First-principles data

crystal; space group; theory; result
K2NaCa2TiSi7O19(OH); P-1; r2SCAN; "modulus of the titanium nuclear quadrupole coupling e²Qq/h 9.86 MHz; highest pure quadrupole resonance frequency of titanium 2.08 MHz; V_zz(H) 3.58 ×10²¹ V/m²; asymmetry parameter η of the H EFG tensor 0.07; modulus of the hydrogen nuclear quadrupole coupling e²Qq/h 0.247 MHz; highest pure quadrupole resonance frequency of hydrogen 0.190 MHz"
CuGaRhO4; P4122; r2SCAN+U; "modulus of the gallium nuclear quadrupole coupling e²Qq/h 8.51 MHz; highest pure quadrupole resonance frequency of gallium 4.90 MHz; V_zz(Rh) -2.17 ×10²¹ V/m²; asymmetry parameter η of the Rh EFG tensor 0.47"
Rb2NaCrI6; C2/m; r2SCAN+U+rVV10; "modulus of the sodium nuclear quadrupole coupling e²Qq/h 0.733 MHz; highest pure quadrupole resonance frequency of sodium 0.369 MHz; V_zz(Cr) 1.68 ×10²¹ V/m²; asymmetry parameter η of the Cr EFG tensor 0.00; modulus of the chromium nuclear quadrupole coupling e²Qq/h 6.11 MHz; highest pure quadrupole resonance frequency of chromium 3.05 MHz"
Br6 K2 Mg1 Sn1; #14; r2SCAN+rVV10; "modulus of the magnesium nuclear quadrupole coupling e²Qq/h 0.946 MHz; highest pure quadrupole resonance frequency of magnesium 0.255 MHz; V_zz(Sn) 1.21 ×10²¹ V/m²; asymmetry parameter η of the Sn EFG tensor 0.64"